Q: What does GGA-PBEsol give for In3PSb2 (010) (Cm, No. 8) (6.7-Å-thick slab)?
A: The computed direct band gap is 0.489 eV.